Relaxed structures from a DFT study of interstitial H at the 1/2⟨110⟩ 60° dislocation in Au (Fm-3m)

They can include metastable forms and reference structures, such as a clean host or a free molecule. Learned potentials proposed many of the starting structures, and made any amorphous part.

The defect in the perfect supercell (Au243H), relaxed in PBEsol with the first 33 atoms held:
244
Lattice="22.5026 0 1.4436 12.5015 21.2157 1.4436 0 0 8.6613" pbc="T T T"
Au 9.168 2.357 1.444
Au 5.834 4.715 1.444
Au 10.835 4.715 1.444
Au 8.334 4.715 2.887
Au 5.001 7.072 2.887
Au 15.002 7.072 2.887
Au 25.003 7.072 2.887
Au 21.669 9.429 2.887
Au 9.168 2.357 4.331
Au 5.834 4.715 4.331
Au 10.835 4.715 4.331
Au 19.169 9.429 4.331
Au 24.17 9.429 4.331
Au 20.836 11.787 4.331
Au 8.334 4.715 5.774
Au 5.001 7.072 5.774
Au 15.002 7.072 5.774
Au 25.003 7.072 5.774
Au 21.669 9.429 5.774
Au 9.168 2.357 7.218
Au 5.834 4.715 7.218
Au 10.835 4.715 7.218
Au 19.169 9.429 7.218
Au 24.17 9.429 7.218
Au 20.836 11.787 7.218
Au 8.334 4.715 8.661
Au 5.001 7.072 8.661
Au 15.002 7.072 8.661
Au 25.003 7.072 8.661
Au 21.669 9.429 8.661
Au 19.169 9.429 10.105
Au 24.17 9.429 10.105
Au 20.836 11.787 10.105
Au 0.006 0.007 0.004
Au 2.508 0.004 1.446
Au 7.502 0.001 1.446
Au 12.498 0.001 1.446
Au 17.492 0.018 1.438
Au 4.17 2.36 1.446
Au 14.167 2.359 1.446
Au 19.168 2.368 1.446
Au 15.835 4.719 1.445
Au 7.5 7.07 1.444
Au 12.502 7.07 1.445
Au 17.503 7.074 1.444
Au 9.167 9.424 1.445
Au 14.169 9.427 1.445
Au 10.837 11.774 1.446
Au 15.838 11.784 1.445
Au 12.51 14.131 1.441
Au 14.182 16.498 1.441
Au 0.013 0.014 2.892
Au 5.005 0.002 2.89
Au 10 0 2.889
Au 14.997 0.003 2.89
Au 20.006 0.014 2.886
Au 1.67 2.361 2.89
Au 6.669 2.359 2.889
Au 11.667 2.358 2.888
Au 16.666 2.366 2.89
Au 21.672 2.366 2.89
Au 3.335 4.715 2.888
Au 13.335 4.715 2.889
Au 18.337 4.721 2.889
Au 23.338 4.718 2.889
Au 10.001 7.069 2.888
Au 20.003 7.074 2.887
Au 6.666 9.426 2.889
Au 11.669 9.423 2.889
Au 16.669 9.429 2.888
Au 26.669 9.429 2.888
Au 8.334 11.777 2.89
Au 13.338 11.781 2.889
Au 18.337 11.786 2.888
Au 23.335 11.785 2.888
Au 28.335 11.784 2.89
Au 10.007 14.125 2.883
Au 15.005 14.142 2.89
Au 20.003 14.143 2.889
Au 25.001 14.142 2.889
Au 30 14.136 2.893
Au 11.703 16.473 2.88
Au 16.675 16.5 2.89
Au 21.67 16.5 2.89
Au 26.662 16.5 2.891
Au 31.663 16.477 2.861
Au 13.351 18.859 2.882
Au 18.34 18.859 2.89
Au 23.333 18.858 2.891
Au 28.319 18.862 2.883
Au 33.358 18.876 2.858
Au 2.508 0.004 4.336
Au 7.502 0.001 4.333
Au 12.499 0.001 4.332
Au 17.497 0.016 4.337
Au 4.17 2.36 4.333
Au 14.167 2.36 4.332
Au 19.169 2.367 4.333
Au 15.835 4.719 4.332
Au 20.837 4.72 4.333
Au 7.501 7.07 4.331
Au 12.502 7.069 4.332
Au 17.503 7.075 4.332
Au 22.503 7.074 4.331
Au 9.167 9.423 4.333
Au 14.169 9.426 4.331
Au 10.835 11.775 4.332
Au 15.837 11.785 4.332
Au 25.834 11.785 4.333
Au 12.505 14.132 4.336
Au 17.505 14.143 4.332
Au 22.503 14.142 4.332
Au 27.498 14.14 4.335
Au 14.179 16.502 4.335
Au 19.172 16.501 4.333
Au 24.166 16.499 4.335
Au 29.162 16.495 4.332
Au 15.845 18.861 4.333
Au 20.836 18.858 4.334
Au 25.829 18.858 4.334
Au 30.781 18.903 4.307
H 32.25 17.851 4.763
Au 0.001 0.003 5.779
Au 5.005 0.002 5.778
Au 10 0 5.776
Au 14.996 0.005 5.776
Au 19.999 0.014 5.781
Au 1.668 2.358 5.777
Au 6.669 2.358 5.776
Au 11.667 2.358 5.775
Au 16.666 2.365 5.776
Au 21.671 2.364 5.778
Au 3.334 4.715 5.776
Au 13.335 4.715 5.775
Au 18.335 4.72 5.777
Au 23.337 4.718 5.776
Au 10.001 7.07 5.776
Au 20.003 7.074 5.776
Au 6.666 9.427 5.777
Au 11.669 9.423 5.776
Au 16.669 9.43 5.775
Au 26.669 9.429 5.775
Au 8.333 11.777 5.779
Au 13.338 11.78 5.775
Au 18.337 11.786 5.774
Au 23.335 11.785 5.776
Au 28.334 11.783 5.778
Au 10.005 14.124 5.784
Au 15.006 14.141 5.775
Au 20.004 14.144 5.776
Au 25 14.141 5.777
Au 29.994 14.126 5.781
Au 31.652 16.436 5.807
Au 11.681 16.492 5.777
Au 16.674 16.501 5.776
Au 21.669 16.5 5.778
Au 26.664 16.499 5.778
Au 13.353 18.861 5.782
Au 18.339 18.86 5.778
Au 23.333 18.858 5.777
Au 28.322 18.859 5.782
Au 33.389 18.897 5.803
Au 2.503 0.001 7.22
Au 7.503 0 7.22
Au 12.496 0.002 7.219
Au 17.495 0.009 7.218
Au 4.168 2.358 7.22
Au 14.165 2.361 7.219
Au 19.168 2.365 7.22
Au 15.835 4.717 7.22
Au 20.837 4.719 7.221
Au 7.5 7.071 7.219
Au 12.503 7.069 7.219
Au 17.502 7.075 7.219
Au 22.503 7.073 7.218
Au 9.168 9.424 7.221
Au 14.17 9.427 7.219
Au 10.837 11.777 7.22
Au 15.838 11.785 7.219
Au 25.835 11.785 7.221
Au 12.509 14.137 7.22
Au 17.506 14.143 7.219
Au 22.503 14.143 7.22
Au 27.499 14.141 7.223
Au 14.177 16.496 7.221
Au 19.171 16.501 7.22
Au 24.167 16.5 7.222
Au 29.158 16.501 7.227
Au 15.843 18.858 7.221
Au 20.837 18.859 7.221
Au 25.829 18.859 7.221
Au 30.83 18.866 7.222
Au 5.005 0.002 8.663
Au 10.001 0 8.663
Au 14.993 0.006 8.66
Au 19.997 0.01 8.663
Au 1.669 2.36 8.664
Au 6.669 2.358 8.662
Au 11.667 2.358 8.663
Au 16.665 2.364 8.663
Au 21.669 2.36 8.664
Au 3.335 4.716 8.662
Au 13.334 4.715 8.664
Au 18.335 4.72 8.663
Au 23.337 4.715 8.663
Au 10.001 7.069 8.662
Au 20.003 7.074 8.662
Au 6.667 9.428 8.664
Au 11.67 9.424 8.663
Au 16.669 9.429 8.663
Au 26.669 9.429 8.663
Au 8.334 11.783 8.665
Au 13.339 11.78 8.663
Au 18.337 11.786 8.662
Au 23.336 11.786 8.663
Au 28.336 11.786 8.665
Au 10.008 14.13 8.663
Au 15.009 14.14 8.662
Au 20.003 14.144 8.663
Au 25.001 14.143 8.665
Au 30.002 14.141 8.668
Au 11.675 16.495 8.663
Au 16.676 16.5 8.664
Au 21.669 16.5 8.664
Au 26.664 16.502 8.666
Au 31.673 16.499 8.666
Au 13.348 18.857 8.661
Au 18.34 18.858 8.663
Au 23.334 18.858 8.665
Au 28.328 18.863 8.663
Au 33.34 18.857 8.663
Au 20.838 4.718 10.106
Au 22.504 7.073 10.105
Au 25.836 11.786 10.107
Au 17.505 14.142 10.107
Au 22.502 14.143 10.107
Au 27.503 14.144 10.109
Au 19.172 16.501 10.108
Au 24.166 16.5 10.108
Au 29.162 16.504 10.109
Au 15.846 18.86 10.107
Au 20.836 18.858 10.108
Au 25.83 18.86 10.108
Au 30.835 18.862 10.096

The defect in the perfect supercell (Au243H), relaxed in PBEsol with the first 33 atoms held:
244
Lattice="22.5026 0 1.4436 12.5015 21.2157 1.4436 0 0 8.6613" pbc="T T T"
Au 9.168 2.357 1.444
Au 5.834 4.715 1.444
Au 10.835 4.715 1.444
Au 8.334 4.715 2.887
Au 5.001 7.072 2.887
Au 15.002 7.072 2.887
Au 25.003 7.072 2.887
Au 21.669 9.429 2.887
Au 9.168 2.357 4.331
Au 5.834 4.715 4.331
Au 10.835 4.715 4.331
Au 19.169 9.429 4.331
Au 24.17 9.429 4.331
Au 20.836 11.787 4.331
Au 8.334 4.715 5.774
Au 5.001 7.072 5.774
Au 15.002 7.072 5.774
Au 25.003 7.072 5.774
Au 21.669 9.429 5.774
Au 9.168 2.357 7.218
Au 5.834 4.715 7.218
Au 10.835 4.715 7.218
Au 19.169 9.429 7.218
Au 24.17 9.429 7.218
Au 20.836 11.787 7.218
Au 8.334 4.715 8.661
Au 5.001 7.072 8.661
Au 15.002 7.072 8.661
Au 25.003 7.072 8.661
Au 21.669 9.429 8.661
Au 19.169 9.429 10.105
Au 24.17 9.429 10.105
Au 20.836 11.787 10.105
Au 2.51 0.003 1.44
Au 7.504 0.001 1.442
Au 12.501 0.001 1.442
Au 17.496 0.02 1.435
Au 4.17 2.36 1.442
Au 14.168 2.359 1.442
Au 19.171 2.367 1.442
Au 15.835 4.719 1.443
Au 7.5 7.07 1.443
Au 12.502 7.07 1.443
Au 17.503 7.074 1.442
Au 9.168 9.424 1.442
Au 14.169 9.427 1.443
Au 10.838 11.775 1.442
Au 15.838 11.784 1.442
Au 12.51 14.134 1.437
Au 14.187 16.5 1.437
Au 31.673 16.462 2.829
Au 0.013 0.01 2.885
Au 5.006 0.002 2.885
Au 10.003 0.001 2.886
Au 14.999 0.003 2.885
Au 20.016 0.018 2.884
Au 1.671 2.361 2.885
Au 6.669 2.358 2.887
Au 11.668 2.358 2.886
Au 16.667 2.368 2.885
Au 21.674 2.368 2.885
Au 3.335 4.716 2.887
Au 13.335 4.714 2.886
Au 18.337 4.721 2.886
Au 23.339 4.718 2.886
Au 10.001 7.07 2.887
Au 20.003 7.074 2.886
Au 6.667 9.426 2.886
Au 11.67 9.423 2.885
Au 16.669 9.428 2.886
Au 26.669 9.428 2.887
Au 8.335 11.778 2.885
Au 13.339 11.783 2.885
Au 18.338 11.785 2.886
Au 23.335 11.785 2.886
Au 28.335 11.782 2.885
Au 10.011 14.13 2.885
Au 15.008 14.142 2.885
Au 20.006 14.143 2.886
Au 25.002 14.143 2.885
Au 29.998 14.131 2.886
Au 11.714 16.483 2.884
Au 16.68 16.5 2.884
Au 21.673 16.501 2.885
Au 26.665 16.5 2.884
Au 13.347 18.862 2.883
Au 18.342 18.86 2.884
Au 23.336 18.859 2.885
Au 28.327 18.86 2.879
Au 33.367 18.885 2.862
Au 2.506 0.002 4.33
Au 7.504 0.001 4.329
Au 12.501 0.001 4.329
Au 17.496 0.02 4.333
Au 4.17 2.359 4.33
Au 14.168 2.36 4.329
Au 19.171 2.367 4.328
Au 15.835 4.719 4.33
Au 20.838 4.72 4.33
Au 7.501 7.071 4.33
Au 12.502 7.069 4.33
Au 17.503 7.074 4.33
Au 22.503 7.074 4.33
Au 9.168 9.424 4.33
Au 14.17 9.427 4.329
Au 10.838 11.775 4.328
Au 15.839 11.785 4.328
Au 25.835 11.785 4.329
Au 12.509 14.134 4.332
Au 17.508 14.143 4.329
Au 22.505 14.142 4.329
Au 27.5 14.14 4.328
Au 14.188 16.502 4.33
Au 19.176 16.502 4.328
Au 24.169 16.5 4.329
Au 29.162 16.497 4.327
H 32.01 17.513 4.333
Au 15.846 18.861 4.327
Au 20.839 18.859 4.329
Au 25.834 18.858 4.328
Au 30.802 18.926 4.328
Au 0.002 0 5.771
Au 5.006 0.002 5.772
Au 10.003 0 5.772
Au 14.997 0.005 5.773
Au 20.001 0.009 5.773
Au 1.669 2.358 5.772
Au 6.669 2.358 5.774
Au 11.667 2.358 5.773
Au 16.667 2.365 5.772
Au 21.672 2.36 5.772
Au 3.334 4.715 5.774
Au 13.335 4.715 5.773
Au 18.336 4.719 5.773
Au 23.337 4.716 5.773
Au 10.001 7.069 5.774
Au 20.003 7.074 5.774
Au 6.667 9.427 5.774
Au 11.67 9.423 5.773
Au 16.669 9.429 5.773
Au 26.669 9.428 5.774
Au 8.334 11.778 5.773
Au 13.34 11.781 5.771
Au 18.338 11.786 5.773
Au 23.335 11.785 5.774
Au 28.334 11.782 5.772
Au 10.009 14.124 5.777
Au 15.01 14.14 5.771
Au 20.006 14.144 5.773
Au 25.003 14.142 5.772
Au 29.998 14.13 5.771
Au 11.69 16.497 5.773
Au 16.68 16.5 5.771
Au 21.672 16.501 5.772
Au 26.666 16.5 5.772
Au 31.67 16.459 5.828
Au 13.352 18.859 5.774
Au 18.342 18.86 5.773
Au 23.337 18.858 5.771
Au 28.327 18.861 5.777
Au 33.369 18.884 5.792
Au 2.506 0.002 7.214
Au 7.504 0 7.216
Au 12.499 0.002 7.216
Au 17.498 0.008 7.215
Au 4.17 2.359 7.216
Au 14.166 2.36 7.217
Au 19.169 2.363 7.215
Au 15.835 4.716 7.217
Au 20.837 4.717 7.216
Au 7.5 7.07 7.218
Au 12.503 7.069 7.217
Au 17.502 7.074 7.217
Au 22.503 7.073 7.217
Au 9.168 9.423 7.216
Au 14.169 9.427 7.216
Au 10.838 11.777 7.216
Au 15.839 11.785 7.216
Au 25.835 11.785 7.217
Au 12.513 14.137 7.215
Au 17.508 14.142 7.216
Au 22.504 14.143 7.216
Au 27.501 14.142 7.216
Au 14.185 16.496 7.215
Au 19.175 16.501 7.215
Au 24.169 16.501 7.215
Au 29.16 16.502 7.219
Au 15.845 18.859 7.215
Au 20.84 18.859 7.215
Au 25.833 18.86 7.216
Au 30.839 18.866 7.218
Au 0.012 0.011 8.657
Au 5.007 0.002 8.659
Au 10.002 0 8.66
Au 14.997 0.005 8.658
Au 20.001 0.01 8.656
Au 1.671 2.361 8.659
Au 6.67 2.358 8.661
Au 11.667 2.358 8.661
Au 16.667 2.365 8.66
Au 21.671 2.361 8.658
Au 3.335 4.716 8.661
Au 13.334 4.715 8.661
Au 18.336 4.719 8.659
Au 23.337 4.716 8.66
Au 10.002 7.069 8.661
Au 20.003 7.074 8.66
Au 6.667 9.427 8.66
Au 11.67 9.424 8.659
Au 16.669 9.429 8.661
Au 26.67 9.429 8.661
Au 8.334 11.779 8.659
Au 13.34 11.781 8.659
Au 18.337 11.786 8.661
Au 23.336 11.785 8.661
Au 28.336 11.786 8.66
Au 10.01 14.124 8.655
Au 15.011 14.14 8.659
Au 20.005 14.144 8.66
Au 25.002 14.143 8.659
Au 30.001 14.138 8.659
Au 11.689 16.497 8.655
Au 16.68 16.501 8.659
Au 21.672 16.5 8.659
Au 26.665 16.502 8.659
Au 31.674 16.492 8.659
Au 13.351 18.859 8.655
Au 18.342 18.859 8.658
Au 23.336 18.858 8.659
Au 28.333 18.863 8.659
Au 33.34 18.854 8.658
Au 20.838 4.719 10.102
Au 22.504 7.073 10.104
Au 25.835 11.785 10.104
Au 17.508 14.142 10.103
Au 22.504 14.143 10.103
Au 27.501 14.142 10.102
Au 19.176 16.501 10.103
Au 24.169 16.5 10.102
Au 29.159 16.502 10.1
Au 15.846 18.861 10.103
Au 20.839 18.859 10.102
Au 25.833 18.86 10.102
Au 30.838 18.866 10.097

The defect in the perfect supercell (Au243H), relaxed in PBEsol with the first 33 atoms held:
244
Lattice="22.5026 0 1.4436 12.5015 21.2157 1.4436 0 0 8.6613" pbc="T T T"
Au 7.501 0 1.444
Au 9.168 2.357 1.444
Au 5.834 4.715 1.444
Au 10.835 4.715 1.444
Au 6.667 2.357 2.887
Au 8.334 4.715 2.887
Au 15.002 7.072 2.887
Au 25.003 7.072 2.887
Au 21.669 9.429 2.887
Au 7.501 0 4.331
Au 9.168 2.357 4.331
Au 5.834 4.715 4.331
Au 10.835 4.715 4.331
Au 19.169 9.429 4.331
Au 20.836 11.787 4.331
Au 6.667 2.357 5.774
Au 8.334 4.715 5.774
Au 15.002 7.072 5.774
Au 25.003 7.072 5.774
Au 21.669 9.429 5.774
Au 7.501 0 7.218
Au 9.168 2.357 7.218
Au 5.834 4.715 7.218
Au 10.835 4.715 7.218
Au 19.169 9.429 7.218
Au 20.836 11.787 7.218
Au 6.667 2.357 8.661
Au 8.334 4.715 8.661
Au 15.002 7.072 8.661
Au 25.003 7.072 8.661
Au 21.669 9.429 8.661
Au 19.169 9.429 10.105
Au 20.836 11.787 10.105
Au 2.503 0.002 1.439
Au 12.502 0 1.44
Au 17.495 0.036 1.424
Au 4.169 2.358 1.441
Au 14.168 2.358 1.44
Au 19.173 2.374 1.436
Au 15.834 4.721 1.44
Au 7.5 7.07 1.442
Au 12.502 7.068 1.442
Au 17.503 7.075 1.441
Au 9.168 9.424 1.44
Au 14.171 9.426 1.441
Au 10.842 11.772 1.44
Au 15.84 11.785 1.44
Au 12.512 14.138 1.438
Au 14.184 16.501 1.438
Au 31.725 16.46 2.804
Au 0.007 0.004 2.883
Au 5.002 0.001 2.885
Au 10.001 0.001 2.885
Au 15.003 0.003 2.881
Au 20.019 0.035 2.88
Au 1.671 2.36 2.884
Au 11.668 2.357 2.885
Au 16.667 2.374 2.882
Au 21.677 2.368 2.882
Au 3.335 4.716 2.886
Au 13.335 4.713 2.885
Au 18.337 4.724 2.884
Au 23.339 4.717 2.885
Au 5.001 7.071 2.886
Au 10 7.069 2.885
Au 20.004 7.075 2.885
Au 6.668 9.426 2.884
Au 11.671 9.421 2.883
Au 16.67 9.429 2.884
Au 26.669 9.426 2.884
Au 8.336 11.781 2.882
Au 13.34 11.783 2.882
Au 18.338 11.786 2.885
Au 23.334 11.783 2.884
Au 28.337 11.779 2.881
Au 10.011 14.129 2.88
Au 15.009 14.142 2.882
Au 20.005 14.143 2.883
Au 24.994 14.138 2.881
Au 30.004 14.132 2.879
Au 11.686 16.499 2.88
Au 16.678 16.502 2.881
Au 21.668 16.501 2.883
Au 26.642 16.497 2.87
Au 13.338 18.86 2.881
Au 18.338 18.86 2.883
Au 23.337 18.86 2.884
Au 28.333 18.863 2.878
Au 33.344 18.866 2.878
Au 2.503 0.002 4.327
Au 12.502 0 4.326
Au 17.496 0.035 4.337
Au 4.168 2.358 4.329
Au 14.168 2.358 4.326
Au 19.173 2.375 4.328
Au 15.834 4.721 4.328
Au 20.84 4.722 4.328
Au 7.5 7.071 4.329
Au 12.502 7.068 4.328
Au 17.503 7.075 4.329
Au 22.505 7.074 4.33
Au 9.168 9.424 4.327
Au 14.171 9.426 4.326
Au 24.17 9.428 4.329
Au 10.841 11.772 4.323
Au 15.84 11.785 4.325
Au 25.833 11.78 4.327
Au 12.511 14.138 4.323
Au 17.509 14.143 4.325
Au 22.5 14.141 4.327
Au 27.484 14.121 4.326
Au 14.184 16.502 4.322
Au 19.173 16.503 4.326
Au 24.159 16.499 4.326
Au 29.072 16.463 4.324
H 30.846 17.116 4.325
Au 15.839 18.861 4.325
Au 20.838 18.86 4.327
Au 25.837 18.857 4.326
Au 30.836 18.977 4.323
Au -0.001 -0.001 5.768
Au 5.002 0.002 5.772
Au 10.001 0.001 5.771
Au 14.998 0.004 5.77
Au 20.003 0.003 5.768
Au 1.667 2.357 5.77
Au 11.666 2.358 5.772
Au 16.666 2.37 5.771
Au 21.671 2.359 5.769
Au 3.334 4.715 5.773
Au 13.334 4.713 5.771
Au 18.336 4.722 5.772
Au 23.338 4.715 5.772
Au 5 7.071 5.773
Au 10.001 7.068 5.772
Au 20.004 7.074 5.773
Au 6.667 9.426 5.772
Au 11.671 9.419 5.77
Au 16.669 9.43 5.771
Au 26.669 9.426 5.772
Au 8.336 11.777 5.77
Au 13.342 11.78 5.767
Au 18.338 11.786 5.772
Au 23.334 11.783 5.773
Au 28.337 11.779 5.771
Au 10.021 14.111 5.776
Au 15.012 14.142 5.766
Au 20.004 14.144 5.771
Au 24.995 14.137 5.772
Au 30.004 14.133 5.77
Au 11.706 16.495 5.775
Au 16.679 16.502 5.769
Au 21.668 16.502 5.771
Au 26.643 16.497 5.78
Au 31.726 16.46 5.843
Au 13.343 18.86 5.769
Au 18.339 18.861 5.769
Au 23.337 18.859 5.77
Au 28.334 18.864 5.771
Au 33.345 18.864 5.768
Au 2.502 0.002 7.212
Au 12.498 0.002 7.214
Au 17.5 0.008 7.211
Au 4.168 2.358 7.215
Au 14.164 2.36 7.214
Au 19.17 2.361 7.212
Au 15.833 4.719 7.215
Au 20.837 4.715 7.214
Au 7.5 7.069 7.216
Au 12.503 7.067 7.216
Au 17.502 7.075 7.216
Au 22.503 7.072 7.216
Au 9.168 9.42 7.214
Au 14.17 9.426 7.214
Au 24.169 9.428 7.217
Au 10.843 11.768 7.212
Au 15.839 11.786 7.214
Au 25.837 11.785 7.215
Au 12.523 14.13 7.211
Au 17.507 14.144 7.213
Au 22.502 14.142 7.216
Au 27.506 14.142 7.213
Au 14.189 16.5 7.212
Au 19.174 16.502 7.214
Au 24.163 16.502 7.215
Au 29.17 16.499 7.214
Au 15.844 18.861 7.212
Au 20.837 18.86 7.215
Au 25.834 18.861 7.215
Au 30.84 18.864 7.212
Au 10.022 14.112 8.647
Au 11.704 16.495 8.646
Au 0.007 0.004 8.653
Au 5.002 0.002 8.658
Au 10 0.001 8.66
Au 14.998 0.004 8.653
Au 20.003 0.004 8.654
Au 1.671 2.36 8.657
Au 11.666 2.357 8.66
Au 16.666 2.37 8.654
Au 21.671 2.359 8.656
Au 3.335 4.716 8.659
Au 13.334 4.713 8.659
Au 18.336 4.721 8.656
Au 23.338 4.715 8.658
Au 5 7.071 8.66
Au 10.001 7.068 8.66
Au 20.004 7.074 8.659
Au 6.667 9.426 8.657
Au 11.671 9.42 8.657
Au 16.669 9.43 8.659
Au 26.67 9.429 8.659
Au 8.336 11.776 8.656
Au 13.341 11.779 8.658
Au 18.338 11.786 8.659
Au 23.337 11.786 8.659
Au 28.339 11.787 8.658
Au 15.013 14.142 8.657
Au 20.003 14.144 8.658
Au 25.005 14.143 8.656
Au 30.011 14.139 8.656
Au 16.679 16.503 8.656
Au 21.67 16.502 8.657
Au 26.667 16.502 8.656
Au 31.685 16.491 8.654
Au 13.343 18.86 8.654
Au 18.339 18.86 8.658
Au 23.333 18.861 8.658
Au 28.339 18.86 8.655
Au 33.342 18.855 8.654
Au 20.839 4.721 10.101
Au 22.505 7.074 10.103
Au 24.17 9.429 10.103
Au 25.837 11.785 10.101
Au 17.508 14.142 10.101
Au 22.502 14.143 10.1
Au 27.505 14.143 10.099
Au 19.174 16.502 10.1
Au 24.163 16.501 10.098
Au 29.168 16.5 10.096
Au 15.839 18.86 10.1
Au 20.837 18.86 10.102
Au 25.834 18.862 10.097
Au 30.839 18.864 10.095
